* trigonal Sc<sub>3</sub>Cu<sub>3</sub>SeS<sub>5</sub> [P31m]: LDA (remark: doubtful: it includes the strain energy of another functional's geometry) enthalpy of mixing ΔH<sub>mix</sub> from the P3m1 end members ScCuSe<sub>2</sub> and ScCuS<sub>2</sub> 5.235 meV per atom